DFT results

Formula, System, Functional, Remark, Result
gaseous SiMe(NC4H8), name: methyl(pyrrolidino)silicon, PBE0-D3(BJ)//ωB97X-D3(BJ), not checked against measurements; more diffuse functions might bind the anion more; the ion is at best metastable, adiabatic electron affinity -0.02 eV; anion vertical detachment energy 0.29 eV
gaseous SO(OH)2, name: sulfurous acid, CCSD(T)//ωB97X-D3(BJ), not checked against measurements, adiabatic electron affinity (the anion is in loosely held pieces) 1.97 eV; anion vertical detachment energy (the anion is in loosely held pieces) 2.05 eV
gaseous AlH2(OMe2), name: (dimethyl ether)dihydridoaluminium, ωB97M-V//ωB97X-D3(BJ), not checked against measurements, adiabatic electron affinity (the anion is in loosely held pieces) 0.56 eV
gaseous InBr2(py), name: dibromo(pyridine)indium, ωB97M-V//ωB97X-D3(BJ), not checked against measurements, adiabatic electron affinity (the anion is in loosely held pieces) 2.72 eV
gaseous GeH2MeCl, name: chloro(methyl)germane, B2GP-PLYP-D3(BJ)//ωB97X-D3(BJ), not checked against measurements; the ion is at best metastable; a dipole-bound anion wouldn't show in this basis, adiabatic electron affinity -0.11 eV
gaseous GaMe2(nPr), name: dimethyl(propyl)gallium, r2SCAN-D4//ωB97X-D3(BJ), not checked against measurements; the ion is at best metastable, adiabatic electron affinity 0.03 eV; anion vertical detachment energy 0.78 eV
gaseous Ta(NMe2)5, name: pentakis(dimethylamido)tantalum (PDMAT), ωB97M-V//ωB97X-D3(BJ), not checked against measurements; the ion is at best metastable, adiabatic electron affinity -0.06 eV; anion vertical detachment energy 0.49 eV
gaseous SiMe2Et, name: ethyldimethylsilicon, r2SCAN-D4//ωB97X-D3(BJ), this method's mean absolute error is over its lab check's limit, adiabatic electron affinity 0.74 eV
gaseous TeCl2, name: tellurium dichloride, B2GP-PLYP-D3(BJ)//ωB97X-D3(BJ), -, adiabatic electron affinity 2.70 eV
gaseous AsH2I, name: iodoarsine, PBE0-D3(BJ)//ωB97X-D3(BJ), not checked against measurements, adiabatic electron affinity 1.32 eV
gaseous Ge2H6, name: digermane, CCSD(T)//ωB97X-D3(BJ), not checked against measurements; the ion is at best metastable, adiabatic electron affinity -0.34 eV; anion vertical detachment energy 1.07 eV
gaseous GaMe2(NHMe), name: dimethyl(methylamido)gallium, B2GP-PLYP-D3(BJ)//ωB97X-D3(BJ), not checked against measurements; the ion is at best metastable, adiabatic electron affinity -0.33 eV; anion vertical detachment energy 0.45 eV